NaLiTa2O6 [R3]
functional: revPBE
electron effective mass m*: 0.89 mₑ

orthorhombic barium lead tin oxide (BaPbSn2O6) [No. 25]
functional: optB86b-vdW+U
electron effective mass m*: 0.22 mₑ

rhombohedral Zr2N2ClBr [No. 160]
functional: LDA
electron effective mass m*: 0.87 mₑ

Li2TeO4 [Cmcm]
functional: PBE+D3(BJ)
electron effective mass m*: 0.57 mₑ

orthorhombic Al3AsP2 [No. 36]
functional: r2SCAN+D3(BJ)-ATM
remark: doubtful
electron effective mass m*: 0.32 mₑ

monoclinic B12P6As3BiSb2 [No. 6]
functional: GFN1-xTB (tight binding)
electron effective mass m*: 0.52 mₑ

monoclinic SnGe2SiO8 [No. 3]
functional: LAK
electron effective mass m*: 0.27 mₑ

monoclinic zinc cadmium tungsten nitride (ZnCd2WN4) [No. 7]
functional: LDA
electron effective mass m*: 0.79 mₑ

zinc-blende ZnSe [F-43m]
functional: mBJ
electron effective mass m*: 0.19 mₑ
observed: electron mass = 0.16 m_e (cubic)

Li2TaNbO6 [R-3]
functional: WC
electron effective mass m*: 0.59 mₑ

monoclinic indium gallium telluride (In3GaTe4) [No. 6], 2D sheet, N = 3 layers
functional: r2SCAN+D3(BJ)
electron effective mass m*: 0.17 mₑ

rhombohedral BiSbSeTe2 [No. 160], 2D sheet, 1L
functional: RPBE+D3
remark: doubtful: differences from other cells or methods may come from unequal k-meshes, smearings or other settings
electron effective mass m*: 0.10 mₑ

orthorhombic hafnium tin sulfide (HfSnS4) [No. 74]
functional: PW91
electron effective mass m*: 0.19 mₑ

rhombohedral calcium tin tantalum oxide (Ca3SnTa4O14) [No. 166]
functional: PBEsol
electron effective mass m*: 0.74 mₑ

rhombohedral CdAsSe3 [No. 148]
functional: rVV10
electron effective mass m*: 0.12 mₑ

Sc6AlInN8 [P2]
functional: TPSS
remark: doubtful
electron effective mass m*: 0.34 mₑ

monoclinic scandium indium nitride (Sc5InN6) [No. 12]
functional: PBEsol
electron effective mass m*: 0.31 mₑ

Be2Cd2Se3Te [Pmm2]
functional: r2SCAN+D3(BJ)
electron effective mass m*: 0.17 mₑ

monoclinic Zn2SnSiN4 [No. 7]
functional: PBE
electron effective mass m*: 0.20 mₑ

Pb5S4Se [R-3m]
functional: PBE
remark: doubtful
electron effective mass m*: 0.12 mₑ

6R-plumbous iodide [No. 166], 2D sheet, N = 3 layers
functional: LDA
electron effective mass m*: 0.24 mₑ

orthorhombic magnesium tin oxide (MgSn5O6) [No. 25]
functional: rVV10
electron effective mass m*: 0.42 mₑ

rhombohedral WSSe [No. 160], 2D sheet, N = 2 layers
functional: LDA
electron effective mass m*: 0.64 mₑ

monoclinic NaLiGe2Ta2O10 [No. 5]
functional: r2SCAN
electron effective mass m*: 0.69 mₑ